Simulation summary

Within harmonic transition-state theory on r²SCAN+rVV10//rev-vdW-DF2, the reaction Co(EtCp)2* → Co(EtCp)* + (EtCp)* on Si-terminated CoSi2(111) precovered with 2.7 N(CH3)2 per nm² (1.49 nm² cell) (remark: the same calculation in rev-vdW-DF2 missed its lab check on clean surfaces' barriers; may be too fast, as any rise to the separated fragments isn't counted) is found to have a log10 of the forward rate constant in s⁻¹ at 200 °C of -13.5, a log10 of the forward rate constant in s⁻¹ at 300 °C of -9.1, a log10 of the forward rate constant in s⁻¹ at 400 °C of -5.9 and a log10 of the reactive sticking coefficient at 300 °C, neglecting site blocking by the layer of -15.9.